DFT results

CH3N(CH)CH2 adsorbed on the Mo(110) surface / rev-vdW-DF2 / d_min(C–Mo), adsorbate C to surface Mo 2.13 angstrom / d_min(N–Mo), adsorbate N to surface Mo 2.18 angstrom / longest intra-adsorbate C-N bond length 1.47 angstrom
CF2 on clean β-Mo2N(001), adsorbed without dissociation, 0.69/nm² / rev-vdW-DF2 (remark: the surface is metastable, as it has a lower form; at best metastable, as a reacted form is lower in r2SCAN+rVV10; a bond of the surface opens) / d_min(C_ads-Mo_surf) 2.12 angstrom